First-principles data

α-Al2O3 (R-3c) by DFT-HSE06 -> enthalpy of formation -3.2 eV per atom; vs lab value: formation enthalpy = -1675.7 kJ/mol (rhombohedral, 298 K)